{"compound": "BiY5Zn2", "space_group": "I4/mcm, no. 140", "system": "In_Zn center, 1 in 8", "method": "r2SCAN+SOC", "remark": "doubtful: it includes the strain energy of another functional's geometry", "ΔE_sub [eV]": -0.44}
{"compound": "BCo2", "space_group": "I4/mcm, no. 140", "system": "Ge_Co center, 1 in 16", "method": "r2SCAN", "remark": "doubtful", "ΔE_sub [eV]": 1.28}
{"compound": "Ga2Pd4ScZr", "space_group": "P-6m2, no. 187", "system": "Au_Pd center (next to 3 Ga, 4 Pd, 3 Sc and 1 Zr), 1 in 16", "method": "r2SCAN+SOC", "remark": "doubtful: it includes the strain energy of another functional's geometry", "ΔE_sub [eV]": 0.25}
{"compound": "MoN", "space_group": "P31c, no. 159", "system": "Hf_Mo center (site 1 of 2), 1 in 24", "method": "AM05", "remark": "doubtful: it includes the strain energy of another functional's geometry", "ΔE_sub [eV]": -1.87}
{"compound": "Mg4STe3", "space_group": "Pmn21", "system": "As substituting for S, 1 in 4", "method": "r2SCAN", "ΔE_sub [eV]": 3.26}
{"compound": "La2Zn3Ga4Sn", "space_group": "C222", "system": "Al substituting for Ga (site 2 of 3), 1 in 12", "method": "GAM", "remark": "doubtful: it includes the strain energy of another functional's geometry", "ΔE_sub [eV]": 0.48}
{"compound": "AsBi3S6", "space_group": "Cmc2_1, no. 36", "system": "Sb_S center (next to 1 As and 3 Bi), 1 in 24", "method": "BLYP", "remark": "doubtful: it includes the strain energy of another functional's geometry", "ΔE_sub [eV]": 1.27}
{"compound": "FeNb3Zr2", "space_group": "R-3m, no. 166", "system": "Co_Fe center, 1 in 4", "method": "PET-OMat-S (machine-learned potential)", "ΔE_sub [eV]": -0.09}
{"compound": "MgCd2ZnTe4", "space_group": "P1", "system": "In substituting for Mg, 1 in 4", "method": "PET-OMat-S+D3(BJ) (machine-learned potential)", "ΔE_sub [eV]": 1.44}
{"compound": "Hf3Mo2N6Nb", "space_group": "R3, no. 146", "system": "Zr_Hf center (site 3 of 3), 1 in 12", "method": "AM05", "remark": "doubtful: it includes the strain energy of another functional's geometry", "ΔE_sub [eV]": 0.07}
{"compound": "Ir", "space_group": "I4/mmm, no. 139", "system": "As_Ir center, 1 in 36", "method": "HSE06", "ΔE_sub [eV]": 1.08}
{"compound": "LaMg4Y", "space_group": "F-43m, no. 216", "system": "Hf_Y center, 1 in 8", "method": "rVV10", "ΔE_sub [eV]": 1.37}
{"compound": "GeIn6N8Zn", "space_group": "Pm, no. 6", "system": "Cd_In center (site 6 of 6), 1 in 12", "method": "PBEsol", "remark": "doubtful: it includes the strain energy of another functional's geometry", "ΔE_sub [eV]": 1.99}
{"compound": "YNi3", "space_group": "C2/m", "system": "Lu substituting for Y (16-fold site), 1 in 9", "method": "PET-OMat-S (machine-learned potential)", "ΔE_sub [eV]": -0.26}
{"compound": "CaNiRuSi2", "space_group": "I-4m2, no. 119", "system": "Na_Ca center, 1 in 5", "method": "HSE06", "ΔE_sub [eV]": 1.78}
{"compound": "Hf2Zr7", "space_group": "P-62m, no. 189", "system": "Nb_Hf center, 1 in 6", "method": "PET-OMat-S (machine-learned potential)", "ΔE_sub [eV]": 0.27}
{"compound": "VMo2TaS8", "space_group": "Pmm2", "system": "Nb substituting for Mo (site 2 of 2), 1 in 4", "method": "PET-OMat-S (machine-learned potential)", "remark": "doubtful: it includes the strain energy of another functional's geometry", "ΔE_sub [eV]": -0.29}
{"compound": "Ca2IN", "space_group": "P6_3/mmc, no. 194", "system": "La_Ca center, 1 in 16", "method": "PET-OMat-S (machine-learned potential)", "ΔE_sub [eV]": -0.29}
{"compound": "In4Pd3Pt", "space_group": "R3, no. 146", "system": "Cu_Pd center, 1 in 12", "method": "MACE-MPA-0 (machine-learned potential)", "ΔE_sub [eV]": 1.21}
{"compound": "Al8AsSb7", "space_group": "P3m1, no. 156", "system": "P_Sb center (site 2 of 7), 1 in 21", "method": "PET-OMAD-S (machine-learned potential)", "ΔE_sub [eV]": -0.69}
{"compound": "ZrNiSi2", "space_group": "Cmcm", "system": "Al substituting for Ni, 1 in 8", "method": "MACE-MPA-0 (machine-learned potential)", "ΔE_sub [eV]": 2.31}
{"compound": "Ga4PtRu3", "space_group": "R-3m, no. 166", "system": "Si_Ga center (14-fold site), 1 in 16", "method": "PBEsol", "ΔE_sub [eV]": -0.71}
{"compound": "CoRhV6", "space_group": "Pm-3, no. 200", "system": "Ni_Co center, 1 in 4", "method": "r2SCAN", "ΔE_sub [eV]": -0.05}
{"compound": "BCo4La", "space_group": "P6/mmm, no. 191", "system": "Zr_La center (18-fold site), 1 in 6", "method": "r2SCAN", "remark": "doubtful", "ΔE_sub [eV]": -1.18}
{"compound": "BiInMn2O6", "space_group": "R3, no. 146", "system": "Sn_Bi center, 1 in 4", "method": "vdW-DF-C09", "remark": "doubtful: it includes the strain energy of another functional's geometry", "ΔE_sub [eV]": 0.44}
{"compound": "P2SiZr", "space_group": "P1, no. 1", "system": "Te_P center (next to 1 Si), 1 in 14", "method": "r2SCAN", "ΔE_sub [eV]": 1.74}
{"compound": "Hf2S4Se2Ta", "space_group": "P-3m1, no. 164", "system": "As_S center (site 2 of 2), 1 in 16", "method": "HSE06+D3(BJ)", "remark": "doubtful: it includes the strain energy of another functional's geometry", "ΔE_sub [eV]": 2.81}
{"compound": "MnAl", "space_group": "Pm-3m", "system": "Re substituting for Al, 1 in 16", "method": "r2SCAN+rVV10", "ΔE_sub [eV]": 0.65}
{"compound": "Ga3NiPt4Y2", "space_group": "C222, no. 21", "system": "Al_Pt center (site 2 of 3), 1 in 12", "method": "PBEsol", "ΔE_sub [eV]": 0.89}
{"compound": "HgSe3TeZn3", "space_group": "P3m1, no. 156", "system": "Bi_Te center, 1 in 4", "method": "r2SCAN", "ΔE_sub [eV]": 0.95}
{"compound": "Nb2S8TaW", "space_group": "Pmm2, no. 25", "system": "Cl_S center (next to 1 Nb and 2 Ta), 1 in 16", "method": "r2SCAN+D3(BJ)", "ΔE_sub [eV]": -0.82}
{"compound": "RbNbOBr4", "space_group": "C2, monoclinic", "system": "substitutional K impurity at the Rb site, substitution level 1/4", "method": "rVV10", "ΔE_sub [eV]": 0.06}